Simulation summary

* B on Si's site near the interface of HfO2/SiO2 on Si0.75Ge0.25(001) strained to Si, 7.3 Å into the Si0.75Ge0.25 from interface 1, the upper (001) face of Si0.75Ge0.25 against SiO2: TASK (remark: one site in one model; shallow levels aren't counted) stable charge state across the Si$_{0.75}$Ge$_{0.25}$ band gap -1 e
* Ge dangling bond (backed by three Si) with added Cl near the interface of SiO2 on relaxed Si0.75Ge0.25(001), 0.6 Å deep in Si$_{0.75}$Ge$_{0.25}$, measured from interface 2: HISS (remark: one site in one model; shallow levels aren't counted; a lower structure may be missing) stable charge state across the Si$_{0.75}$Ge$_{0.25}$ band gap 0.00 e